a mean-field microkinetic model on r²SCAN+rVV10//rev-vdW-DF2 (worse than guessing on published processes) gives thermal ALD of Ru on Ru(0001) from RuH2(PF3)4, then NH3 (doses: 10 Pa for 2 s then 100 Pa for 10 s, with 5 s purges) (remark: this model missed its lab check; unlimited, CVD-like growth from an endless supply of gas; the precursor alone deposits more if its residues can form a compound; not yet steady) a net GPC (Ru, 400 °C) of 0.31 atoms/nm².
HSE06 ΔSCF on r²SCAN+rVV10 geometries predicts that an N atom (in C3H9HfNO; bonded to 2 C and Hf) of the adsorbed product of the step (O)2Hf(NEtMe)2* + H2O → (O)2Hf(NEtMe)(OH)* + HNEtMe (earlier: Hf(NEtMe)4 binds at O-H and loses NEtMe as HNEtMe, then the grafted group loses NEtMe as HNEtMe to another O-H) on hydroxylated m-HfO2(-111) with terminal and bridging OH coverages of 2.3 and 2.3 nm⁻² (adsorbate coverage of 0.76 per nm²) (remark: not checked against measurements; the product may have lower forms) has a XPS chemical shift of N 1s referenced to N bonded to 2 C and one Hf in TEMAHf vapor of -0.08 eV.
ωB97M-V/SMD//B3LYP-D4 with no outer waters gives the aqueous equilibrium [Ni(H2O)6]²⁺ + C3H5O3⁻ ⇌ [Ni(C3H5O3)(H2O)4]⁺ + 2 H2O (ligand, in any protonation state: L-lactate) (remark: this method missed its lab check; the method's mean absolute error on like measurements is 8.1 log units) a common logarithm of the equilibrium binding constant at 25 °C of 7.3 and a standard free energy of reaction (ΔG°_r, 25 °C) of -41.9 kJ mol⁻¹.
LAK on r²SCAN geometries gives a Zn atom (neighbours O at 1.95, 1.95, 2.01 and 2.01 Å; nearest metal Zn at 2.96 Å; 4.18 Å from the defect) at interstitial H (charge 0; as H on metal; nearest metals Zn at 1.8 Å, Ga at 3.1 Å, Zn at 3.2 Å, In at 3.2 Å and In at 3.3 Å) in amorphous InGaZnO4 with a low mass density of 5.24 g cm⁻³ (remark: a learned potential made the glass; the isotropic part lacks core polarization; this form is never the stable one in HSE06) a contact hyperfine coupling to the Zn-67 nucleus of 2.4 MHz, a principal ⁶⁷Zn hyperfine coupling constant of smallest magnitude of 0.3 MHz, a ⁶⁷Zn hyperfine principal value (intermediate in magnitude) of 0.5 MHz and a ⁶⁷Zn hyperfine principal value (largest in magnitude) of 6.4 MHz.